First-principles data

At the HSE06 level, F2 Pb1 (P4/nmm) shows a computed least direct gap of 5.42 eV, a density of 8.52 g/cm³ and an energy above competing phases of 55 meV/atom. When F2 Pb1 (CaF2 type, Fm-3m) is measured, the band gap is 5.0 eV (approximate). When F2 Pb1 (phase not stated) is measured, the density is 8.37 g/cm³ (293 K).